formula  space group  theory  remark  net moment [μB per atom]
GdMg2Au  Cmcm  DFT (r2SCAN)  -  0.00
Ti₂Ba₅N₆  P-1, #2  hybrid DFT (HSE06)  -  0.00
La₄SrSi₃O₁₃  P6₃, #173  DFT (r2SCAN)  -  0.00
antiperovskite SnCa₃O  -  r2SCAN+rVV10  -  0.00
Al₂HgS₄  I-4, #82  DFT (r2SCAN)  -  0.00
Mg₇La₄Ge₆  C2/m, #12  DFT-PBEsol  -  0.00
YAgAl2  R-3m  DFT (r2SCAN)  -  0.00
GaAg  Pnma, #62  DFT (r2SCAN)  -  0.00
CrGeO₄  Cmmm, #65  r2SCAN+U  -  0.33
CsCdBi  P4/nmm  r2SCAN+rVV10  -  0.00
Al₁₈In₁₇MnP₃₆  Pm, #6  r2SCANh  the magnetic order is undecided  0.06
Pt₁₂MnTa₃  Im-3m, #229  DFT (r2SCAN)  the magnetic order is undecided  0.32